Crystal  Space group  Case  Functional  Theoretical smallest direct gap [eV]  expt.
MgOCl  C2/m, #12  -  rVV10  2.643  -
Sc3AlN4  Pm-3m  at 10 GPa  PBE0  2.040  -
TiGeSi2O8  Immm, #71  +1.6% (001) biaxial strain, out-of-plane dimension fixed  HSE06 hybrid DFT  3.458  -
HgB2C8N8  P-3m1  -  HSE06+D3(BJ)  6.521  -
α-B  R-3m, #166  at p = 10 GPa  HSE06 hybrid DFT  2.298  B (amorphous): smallest direct gap 1.38 eV (film, from spectral dependence of imaginary permittivity, optical constants)
scheelite-type WBaO4  -  under biaxial strain of -2% in the (001) plane  HSE06 hybrid DFT  6.458  -
Na2YScSeS3  Pm  -  r2SCAN+SOC  2.076  -
ZnAgAsSe4  I-4, #82  -  HSE06 hybrid DFT  1.738  -